Calculated properties

When YBiSb4O8BrCl (I4mm, tetragonal) is calculated with HSE (remark: doubtful: it includes the strain energy of another functional's geometry), the energy of mixing from Bi2Sb4O8BrCl and Y2Sb4O8BrCl in the I4/mmm structure is 3.560 meV/atom.